{"compound": "ZrRh₂Cu", "space_group": "No. 225", "method": "HSE03", "density of electronic states g(E) within roughly 0.4 eV on either side of the Fermi level [states/eV per atom]": 0.487}
{"compound": "B11 TiAu", "method": "AM05", "density of electronic states g(E) within roughly 0.4 eV on either side of the Fermi level [states/eV per atom]": 0.607}
{"compound": "Ca3Au4", "space_group": "R-3", "system": "Ag substituting for Au (site 1 of 3), 1 in 16", "method": "GAM", "density of electronic states g(E) within roughly 0.4 eV on either side of the Fermi level [states/eV per atom]": 0.434}
{"compound": "CaLaBi₆", "space_group": "No. 123", "system": "neutral bismuth vacancy (next to 8 Bi and 4 La), calculated in a cell of 32 atoms", "method": "r²SCAN", "density of electronic states g(E) within roughly 0.4 eV on either side of the Fermi level [states/eV per atom]": 0.560}